Computed values

* SiO2 (amorphous, dried, strained exposed Si, 1.4 free OH/nm²), reaction PH3 → PH2* + H* (with the H going to the surface's O, opening one of the surface's Si-O bonds), 1.45 nm² cell, gas at 10 Pa: transition-state theory on ωB97M-V//r2SCAN+rVV10 (remark: r2SCAN+rVV10 missed its lab check on sticking probabilities; one patch of a glass that a learned potential made; the product can fall back, so it assumes a further step that takes 1 s; the slab has a lower form) lg(r_net / s⁻¹) per site, competing pathways excluded, T = 150 °C -6.5, lg(r_net / s⁻¹) per site, competing pathways excluded, T = 250 °C -5.1, lg(r_net / s⁻¹) per site, competing pathways excluded, T = 350 °C -4.1, lg(r_net / s⁻¹) per site, competing pathways excluded, T = 450 °C -4.2
* amorphous Si3N4 with 4.3 NH2 and 4.3 NH per nm², reaction [C5H9O2]* + HfCp(NMe2)3 → NMe2* + [C5H9O2]Hf(C5H5)(NMe2)2 (HfCp(NMe2)3 = (cyclopentadienyl)tris(dimethylamido)hafnium) at a full inhibitor layer of pivalic acid (bound by tBuCOOH + NH2* → C5H9O2* + NH3; 3.4 per nm²), less one molecule per cell,, 1.16 nm² cell, gas at 10 Pa: transition-state theory on rev-vdW-DF2//r2SCAN+rVV10 (remark: not checked against measurements; from a constrained structure, not a true saddle; its edge-sharing tetrahedra may be unusually reactive; one patch of a glass that a learned potential made; the final products' energy is unknown; the slab has a lower form; with estimated vibrations) lg(r_net / s⁻¹) per site, competing pathways excluded, T = 150 °C -50.7, lg(r_net / s⁻¹) per site, competing pathways excluded, T = 250 °C -41.8, lg(r_net / s⁻¹) per site, competing pathways excluded, T = 350 °C -35.8
* bare molybdenum(110), reaction Mo(NtBu)2(NMe2)2 → Mo(NtBu)(NMe2)2* + NtBu* (Mo(NtBu)2(NMe2)2 = bis(tert-butylimido)bis(dimethylamido)molybdenum) at a full inhibitor layer of acetic acid (bound by AcOH → C2H3O* + O* + ½ H2; 3.9 per nm²), less one molecule per cell,, 1.54 nm² cell, gas at 10 Pa: transition-state theory on rev-vdW-DF2//r2SCAN+rVV10 (remark: not checked against measurements; from a constrained structure, not a true saddle; the inhibitors move aside, over an unknown barrier; with estimated vibrations) lg(r_net / s⁻¹) per site, competing pathways excluded, T = 150 °C -15.5, lg(r_net / s⁻¹) per site, competing pathways excluded, T = 250 °C -13.8, lg(r_net / s⁻¹) per site, competing pathways excluded, T = 350 °C -12.6
* OH-terminated amorphous Al2O3 (7.2 OH nm⁻²), reaction Mo(CO)6 → Mo(CO)5* + CO at a full inhibitor layer of butyltrihydroxysilane (bound by Si(nBu)(OH)3 + OH* → SiC4H11O3* + H2O; 3.6 per nm²), less one molecule per cell,, 1.11 nm² cell, gas at 10 Pa: transition-state theory on r2SCAN+rVV10 (remark: not checked against measurements; one patch of a glass that a learned potential made; the slab has a lower form; with estimated vibrations) lg(r_net / s⁻¹) per site, competing pathways excluded, T = 150 °C -21.0, lg(r_net / s⁻¹) per site, competing pathways excluded, T = 250 °C -17.0, lg(r_net / s⁻¹) per site, competing pathways excluded, T = 350 °C -14.2
* hydroxylated hexagonal La2O3(0001), with 10.0 OH per nm², reaction BuSH → SBu* + H* (by S-H scission; BuSH = butanethiol), 1.20 nm² cell, gas at 10 Pa: transition-state theory on optB88-vdW//r2SCAN+rVV10 (remark: r2SCAN+rVV10 missed its lab check on sticking probabilities; includes a rearrangement of the surface; no saddle was found; the product can fall back, so it assumes a further step that takes 1 s; the slab has a lower form; the surface has many forms, and lower ones may exist; with estimated vibrations) lg(r_net / s⁻¹) per site, competing pathways excluded, T = 150 °C 0.2, lg(r_net / s⁻¹) per site, competing pathways excluded, T = 250 °C -2.4, lg(r_net / s⁻¹) per site, competing pathways excluded, T = 350 °C -4.1, lg(r_net / s⁻¹) per site, competing pathways excluded, T = 450 °C -5.4
* bare copper(111), reaction Hf(OtBu)4 → Hf(OtBu)3* + OtBu* (Hf(OtBu)4 = tetrakis(tert-butoxo)hafnium) at a full inhibitor layer of butylphosphonic acid (bound by BuPO3H2 → PC4H10O3* + ½ H2; 5.4 per nm²), less one molecule per cell,, 1.48 nm² cell, gas at 10 Pa: transition-state theory on rev-vdW-DF2//r2SCAN+rVV10 (remark: not checked against measurements; a surface atom is drawn up, over an unknown barrier; from a constrained structure, not a true saddle; the final products' energy is unknown; the inhibitors move aside, over an unknown barrier; the reference layer relaxed to a lower form; with estimated vibrations) lg(r_net / s⁻¹) per site, competing pathways excluded, T = 150 °C -39.8, lg(r_net / s⁻¹) per site, competing pathways excluded, T = 250 °C -33.1, lg(r_net / s⁻¹) per site, competing pathways excluded, T = 350 °C -28.4
* native oxide of molybdenum, modeled as amorphous MoO3 with 4.1 OH per nm², reaction Hf(NMe2)4 → Hf(NMe2)3* + NMe2* (Hf(NMe2)4 = tetrakis(dimethylamido)hafnium) at a full inhibitor layer of (dimethylamino)trimethylsilane (bound by SiMe3(NMe2) + H* → SiC3H9* + C2H7N; 2.7 per nm²), less one molecule per cell,, 1.46 nm² cell, gas at 10 Pa: transition-state theory on HSE06-D3(BJ)//r2SCAN+rVV10 (remark: not checked against measurements; from a constrained structure, not a true saddle; one patch of a glass that a learned potential made; the product can fall back, so it assumes a further step that takes 1 s; with estimated vibrations) lg(r_net / s⁻¹) per site, competing pathways excluded, T = 150 °C -11.1, lg(r_net / s⁻¹) per site, competing pathways excluded, T = 250 °C -11.2, lg(r_net / s⁻¹) per site, competing pathways excluded, T = 350 °C -11.9
* bare tungsten(110), reaction Hf(MeCp)2Me(OMe) → Hf(MeCp)2(OMe)* + Me* (Hf(MeCp)2Me(OMe) = methoxo(methyl)bis(methylcyclopentadienyl)hafnium) at a full inhibitor layer of butanal (bound by butanal → C4H7O* + ½ H2; 4.0 per nm²), 1.48 nm² cell, gas at 10 Pa: transition-state theory on optB88-vdW//r2SCAN+rVV10 (remark: not checked against measurements; an unconfirmed saddle; the product can fall back, so it assumes a further step that takes 1 s; with estimated vibrations) lg(r_net / s⁻¹) per site, competing pathways excluded, T = 150 °C -30.1, lg(r_net / s⁻¹) per site, competing pathways excluded, T = 250 °C -27.6, lg(r_net / s⁻¹) per site, competing pathways excluded, T = 350 °C -26.0
* Cu2O(100) with 5.6 bridging OH per nm² (a model of copper's native oxide), reaction CoCp2 → Co(C5H5)* + C5H5* (CoCp2 = bis(cyclopentadienyl)cobalt), 1.43 nm² cell, gas at 10 Pa: transition-state theory on optB88-vdW//r2SCAN+rVV10 (remark: r2SCAN+rVV10 missed its lab check on sticking probabilities; a higher saddle may lie on the way; a lower path may exist; a spin crossing wasn't calculated; its electronic state is in doubt; the product can fall back, so it assumes a further step that takes 1 s; with estimated vibrations) lg(r_net / s⁻¹) per site, competing pathways excluded, T = 150 °C -23.2, lg(r_net / s⁻¹) per site, competing pathways excluded, T = 250 °C -21.4, lg(r_net / s⁻¹) per site, competing pathways excluded, T = 350 °C -20.2, lg(r_net / s⁻¹) per site, competing pathways excluded, T = 450 °C -19.4
* OH-terminated amorphous InGaZnO4 (6.9 OH nm⁻²), reaction [C4H9S]* + Hf(NMe2)4 → NMe2* + [C4H9S]Hf(NMe2)3 (Hf(NMe2)4 = tetrakis(dimethylamido)hafnium) at a full inhibitor layer of butanethiol (bound by BuSH + OH* → C4H9S* + H2O; 5.2 per nm²), 1.16 nm² cell, gas at 10 Pa: transition-state theory on optB88-vdW//r2SCAN+rVV10 (remark: not checked against measurements; a higher saddle may lie on the way; from a constrained structure, not a true saddle; one patch of a glass that a learned potential made; the separated products may be too high; the slab has a lower form; with estimated vibrations) lg(r_net / s⁻¹) per site, competing pathways excluded, T = 150 °C -22.0, lg(r_net / s⁻¹) per site, competing pathways excluded, T = 250 °C -18.9, lg(r_net / s⁻¹) per site, competing pathways excluded, T = 350 °C -16.8
* OH-terminated amorphous HfO2 (6.7 OH nm⁻²), reaction benzaldehyde → benzaldehyde* (bound by its C and its O), 1.19 nm² cell, gas at 10 Pa: transition-state theory on optB88-vdW//r2SCAN+rVV10 (remark: r2SCAN+rVV10 missed its lab check on sticking probabilities; one patch of a glass that a learned potential made; the product can fall back, so it assumes a further step that takes 1 s) lg(r_net / s⁻¹) per site, competing pathways excluded, T = 150 °C -7.9, lg(r_net / s⁻¹) per site, competing pathways excluded, T = 250 °C -8.0, lg(r_net / s⁻¹) per site, competing pathways excluded, T = 350 °C -9.0, lg(r_net / s⁻¹) per site, competing pathways excluded, T = 450 °C -9.8
* clean TiN(100), reaction Ru(EtCp)(dmpd) → Ru(dmpd)* + EtCp* (Ru(EtCp)(dmpd) = (2,4-dimethylpentadienyl)(ethylcyclopentadienyl)ruthenium) at a full inhibitor layer of butanethiol (bound by BuSH → C4H9S* + ½ H2; 5.6 per nm²), 1.78 nm² cell, gas at 10 Pa: transition-state theory on optB88-vdW//r2SCAN+rVV10 (remark: not checked against measurements; a structure isn't fully relaxed; a surface atom is drawn up, over an unknown barrier; from a constrained structure, not a true saddle; its electronic state is in doubt; the final products' energy is unknown; the inhibitors move aside, over an unknown barrier; the reference layer relaxed to a lower form; with estimated vibrations) lg(r_net / s⁻¹) per site, competing pathways excluded, T = 150 °C -86.3, lg(r_net / s⁻¹) per site, competing pathways excluded, T = 250 °C -70.0, lg(r_net / s⁻¹) per site, competing pathways excluded, T = 350 °C -58.9
* bare ruthenium(0001), reaction HfCl4 → HfCl3* + Cl* at a full inhibitor layer of bis(dimethylamino)dimethylsilane (bound by SiMe2(NMe2)2 → SiC6H17N2* + ½ H2; 1.9 per nm²), less one molecule per cell,, 1.57 nm² cell, gas at 10 Pa: transition-state theory on r2SCAN+rVV10 (remark: not checked against measurements; the product can fall back, so it assumes a further step that takes 1 s; with estimated vibrations) lg(r_net / s⁻¹) per site, competing pathways excluded, T = 150 °C -2.9, lg(r_net / s⁻¹) per site, competing pathways excluded, T = 250 °C -2.2, lg(r_net / s⁻¹) per site, competing pathways excluded, T = 350 °C -1.8
* amorphous TiO2 with 4.1 OH per nm², reaction O-H* + Ru(tmm)(CO)3 → O-Ru(CO)3(tmm·H)* (Ru(tmm)(CO)3 = tricarbonyl(trimethylenemethane)ruthenium) at a full inhibitor layer of trimethoxy(propyl)silane (bound by Si(nPr)(OMe)3 + H* → SiC5H13O2* + CH4O; 2.0 per nm²), less one molecule per cell,, 1.46 nm² cell, gas at 10 Pa: transition-state theory on optB88-vdW//r2SCAN+rVV10 (remark: not checked against measurements; one patch of a glass that a learned potential made; the product can fall back, so it assumes a further step that takes 1 s; with estimated vibrations) lg(r_net / s⁻¹) per site, competing pathways excluded, T = 150 °C -4.2, lg(r_net / s⁻¹) per site, competing pathways excluded, T = 250 °C -5.4, lg(r_net / s⁻¹) per site, competing pathways excluded, T = 350 °C -6.8
* bare cobalt(0001), reaction [C6H5N]H* + Ru(EtCp)2 → [C6H5N]Ru(EtCp)* + EtCpH (Ru(EtCp)2 = bis(ethylcyclopentadienyl)ruthenium) at a full inhibitor layer of aniline (bound by aniline → C6H6N* + ½ H2; 2.0 per nm²), 1.47 nm² cell, gas at 10 Pa: transition-state theory on rev-vdW-DF2//r2SCAN+rVV10 (remark: not checked against measurements; with estimated vibrations) lg(r_net / s⁻¹) per site, competing pathways excluded, T = 150 °C -18.5, lg(r_net / s⁻¹) per site, competing pathways excluded, T = 250 °C -15.2, lg(r_net / s⁻¹) per site, competing pathways excluded, T = 350 °C -13.0
* hydroxylated monoclinic ZrO2 (-111) surface with a bridging OH density of 4.5 nm⁻², reaction [C4H9O]* + Ru(tmm)(CO)3 → [C4H9O]Ru(tmm)(CO)2* + CO (Ru(tmm)(CO)3 = tricarbonyl(trimethylenemethane)ruthenium) at a full inhibitor layer of butanal (bound by butanal + H* → C4H9O*; 3.0 per nm²), 1.33 nm² cell, gas at 10 Pa: transition-state theory on r2SCAN+rVV10 (remark: not checked against measurements; an unconfirmed saddle; the separated products may be too high; with estimated vibrations) lg(r_net / s⁻¹) per site, competing pathways excluded, T = 150 °C -18.8, lg(r_net / s⁻¹) per site, competing pathways excluded, T = 250 °C -15.3, lg(r_net / s⁻¹) per site, competing pathways excluded, T = 350 °C -12.9
* Si(100)-(2×1) with two H per dimer, one on each dimer atom, reaction Si-H* + SiMe3(NMe2) → Si-NMe2* + SiHMe3 (SiMe3(NMe2) = (dimethylamino)trimethylsilane), 1.18 nm² cell, gas at 10 Pa: transition-state theory on optB88-vdW//r2SCAN+rVV10 (remark: r2SCAN+rVV10 missed its lab check on sticking probabilities; with estimated vibrations) lg(r_net / s⁻¹) per site, competing pathways excluded, T = 150 °C -13.5, lg(r_net / s⁻¹) per site, competing pathways excluded, T = 250 °C -11.5, lg(r_net / s⁻¹) per site, competing pathways excluded, T = 350 °C -10.1, lg(r_net / s⁻¹) per site, competing pathways excluded, T = 450 °C -9.1
* OH-terminated amorphous Ta2O5 (4.7 OH nm⁻²), reaction O-H* + HfCp(NMe2)3 → O-Hf(C5H5)(NMe2)2* + HNMe2 (HfCp(NMe2)3 = (cyclopentadienyl)tris(dimethylamido)hafnium), 1.27 nm² cell, gas at 10 Pa: transition-state theory on rev-vdW-DF2//r2SCAN+rVV10 (remark: this method missed its lab check on sticking probabilities; an upper limit; no saddle was found; one patch of a glass that a learned potential made; the slab has a lower form) lg(r_net / s⁻¹) per site, competing pathways excluded, T = 150 °C 4.1, lg(r_net / s⁻¹) per site, competing pathways excluded, T = 250 °C 4.1, lg(r_net / s⁻¹) per site, competing pathways excluded, T = 350 °C 4.0, lg(r_net / s⁻¹) per site, competing pathways excluded, T = 450 °C 4.0